r2SCAN ΔSCF on r2SCAN+rVV10 geometries run on Co(0001) (clean surface), surface Co atom (bonded to 9 Co, and to F of the adsorbate; level with the adsorbate-free surface's top heavy atom; one of 6 alike) beside reacted NF3 (split into N (on Co) and 3 × F (on Co)), θ = 1.19 nm⁻² (remark: its lab check passed, but had no case like this; other products may be lower; about the mean of a spin-split line) finished: Co 2p3/2 binding energy shift relative to the substrate peak = -0.04 eV, Co 2p3/2 BE shift from the substrate line (initial-state part only) = -0.07 eV, final-state contribution to the Co 2p3/2 core-level shift relative to the substrate peak = 0.03 eV
r2SCAN ΔSCF on r2SCAN+rVV10 geometries run on clean Si-Co-Si trilayer-terminated CoSi2(111), surface Co atom (bonded to 7 Si, and to Si of the adsorbate; 0.4 Å below the adsorbate-free surface's top heavy atom) beside reacted SiF4 (split into F3Si (on Co) and F (on Si)), θ = 0.91 nm⁻² (remark: its lab check passed, but had no case like this; other products may be lower) finished: Co 2p3/2 binding energy shift relative to the substrate peak = 0.14 eV, Co 2p3/2 BE shift from the substrate line (initial-state part only) = 0.22 eV, final-state contribution to the Co 2p3/2 core-level shift relative to the substrate peak = -0.08 eV